Simulation summary

[DFT (r2SCAN)] Al3Sc2Zn [#69]: interband ε2 (0.5 eV) = 32, interband ε2 (0.75 eV) = 26, interband ε2 (1 eV) = 25, interband ε2 (1.25 eV) = 24, interband ε2 (1.5 eV) = 23, interband ε2 (2 eV) = 18